{"compound": "β-Si₃N₄(0001) surface with OH and NH densities of 6.0 and 6.0 nm⁻², respectively", "system": "reaction O-H* + SiMe3(NMe2) → O-SiMe3* + HNMe2 (SiMe3(NMe2) = (dimethylamino)trimethylsilane), 1.50 nm² periodic slab, gas held at 10 Pa", "method": "transition-state theory on optB88-vdW//r2SCAN+rVV10", "remark": "not checked against measurements; the slab has a lower form", "E_a,des of the gaseous product at 250 °C (Arrhenius) [eV]": 0.44, "log10 of the desorption rate constant of the gaseous product in s⁻¹ at 250 °C": 12.1}
{"compound": "amorphous oxide with a metal composition of In:Ga:Zn = 5:1:3", "system": "O atom (bonded to 3 In; 3.15 Å from the defect) at interstitial H (charge +1; as a hydroxyl; nearest metals In at 2.6 Å, Zn at 2.6 Å, In at 2.6 Å, In at 2.6 Å and In at 2.7 Å)", "method": "r2SCAN", "remark": "not checked against measurements; a learned potential made the glass; without the cell's charged background, about 0.2 eV higher per unit of positive charge; with the core hole its sign may differ", "O 1s binding energy shift without final-state effects, relative to the O average in the defect-free film [eV]": -0.32, "O 1s binding energy shift in the initial-state approximation, relative to the same atom without the defect [eV]": 0.09}